First-principles data

Crystal & Space group & Functional & Result \\
\hline
orthorhombic K2FeC4O4 & Fddd & DFT-r2SCAN & elastic constant (C11) 45.5 GPa; elastic constant (C12) 22.2 GPa; elastic constant (C13) 20.6 GPa; elastic constant (C22) 29.3 GPa; elastic constant (C23) 15.8 GPa; elastic constant (C33) 27.5 GPa \\
Ti5Mn4Pt & P4/mmm & DFT-r2SCAN & elastic constant (C11) 253 GPa; elastic constant (C12) 58.6 GPa; elastic constant (C13) 66.6 GPa; elastic constant (C33) 252 GPa; elastic constant (C44) 63.0 GPa; elastic constant (C66) 71.3 GPa \\